{"compound": "amorphous Ga-Zn oxide (Ga:Zn = 5:1)", "system": "Ga atom (bonded to 4 O; 3.39 Å from the defect) at interstitial H (charge +1; as a hydroxyl; nearest metals Ga at 2.4 Å, Ga at 2.6 Å, Ga at 2.6 Å, Ga at 2.8 Å and Ga at 3.4 Å)", "method": "r²SCAN", "remark": "not checked against measurements; a learned potential made the glass; includes a lasting rearrangement of the glass; without the cell's charged background, about 0.2 eV higher per unit of positive charge; with the core hole its sign may differ", "initial-state Ga 1s core-level binding energy shift relative to the Ga average in the defect-free film [eV]": -0.39, "initial-state contribution to the Ga 1s binding energy shift, referenced to the same atom with no defect present [eV]": -0.04}
{"compound": "Rh(CH3)(PF3)2 adsorbed on Rh(111)", "method": "optB88-vdW//rev-vdW-DF2", "remark": "the same calculation in rev-vdW-DF2 missed its lab check", "formation energy referenced to solid Rh and gas-phase CH4, HF, PH3 and H2 [eV]": -4.74}
{"compound": "EtOH adsorbed on dried amorphous SiO2, with strained, exposed Si and 1.4 free OH per nm²", "system": "associative (non-dissociative) adsorption at 0.69 nm⁻²", "method": "ωB97M-V//r²SCAN+rVV10", "remark": "the same calculation in r2SCAN+rVV10 missed its lab check; one small patch, and a learned potential made the glass; the surface is metastable, as it has a lower form", "adsorption energy, negative when adsorption is favourable [eV]": -1.46}
{"compound": "bare (0001)-oriented ruthenium surface", "system": "C atom (in CH3; bonded to 3 H, and to 2 Ru of the surface) of the adsorbed product of the step AlMe3 → AlMe2* + Me*, coverage 0.99 × 10¹⁴ cm⁻²", "method": "r²SCAN ΔSCF on r²SCAN+rVV10 geometries", "remark": "not checked against measurements; the product may have lower forms", "C 1s binding energy shift relative to C bonded to 3 H and Al in gas-phase trimethylaluminum, with the work function of the adsorbate-free surface added [eV]": -0.51, "initial-state part of the C 1s shift (relative to C bonded to 3 H and Al in gaseous AlMe3, after adding the adsorbate-free surface's work function) [eV]": 2.75, "final-state (screening) part of the C 1s shift (relative to C bonded to 3 H and Al in gaseous AlMe3, after adding the adsorbate-free surface's work function) [eV]": -3.26}
{"compound": "ABC-type thermal Ir ALD on Ir(111) (A: Ir(acac)(CO)2, B: O2, C: CH3OH)", "system": "doses: 10 Pa for 2 s then 100 Pa for 10 s then 100 Pa for 10 s, with 5 s purges, acac: acetylacetonate", "method": "a mean-field microkinetic model on rev-vdW-DF2 (worse than guessing on published processes)", "remark": "this model missed its lab check; the model has no sink for the precursor's carbon, so any that stays limits growth; no sign that the precursor is stable; rests on which adsorbates are assumed to crowd each other; the precursor may go on decomposing, so the real window may end far lower; the film may be impure; near this end, the outcome rests on a by-product's vapour pressure, which is very unsure", "upper temperature limit of the ALD window (scanned from 50 to 400 °C) [°C]": 300}
{"compound": "low-density a-InGaZnO4 (ρ = 5.24 g/cm³)", "system": "O atom (bonded to 2 In and 1 Ga; 3.87 Å from the defect) at interstitial H (charge -1; as H on metal; nearest metals In at 1.7 Å, Ga at 3.1 Å, Ga at 3.5 Å, Zn at 3.7 Å and Ga at 3.7 Å)", "method": "LAK on r²SCAN geometries", "remark": "such values missed their lab check; a learned potential made the glass; usually not the lowest form at this charge", "¹⁷O C_Q [MHz]": 3.58}
{"compound": "(0001)-oriented β-Si3N4 with 6.0 NH2 and 6.0 NH surface species per nm²", "system": "band of the rock of CH3 bonded to N (mixed with the rock of CH3 bonded to C; the lower in wavenumber of 2 such; 5 modes per cell) at the reacting site after the step N-H* + Hf(NEtMe)4 → N-Hf(NEtMe)3* + HNEtMe, cell area 1.5 nm²", "method": "rev-vdW-DF2", "remark": "not checked against measurements; the product may have lower forms", "infrared intensity per cell for polarization perpendicular to the surface [km/mol]": 1.5}
{"compound": "free-standing α-Al2O3(01-12) thin film (corundum, R-3c, 8 cation layers)", "system": "indexed on a 4.8 × 4.8 × 13.0 Å cell, 2×2 cell, bare, doped with 1 Y for Al per 97 Å² cell, dopants in the outermost cation layer", "method": "LDA on r²SCAN+rVV10 geometries", "remark": "not checked against measurements", "solution energy (taking up bixbyite Y2O3 and giving off corundum) [eV per Y]": -0.044, "change in vacuum-level offset upon doping (face nearer the dopants minus far face) [eV]": -0.91}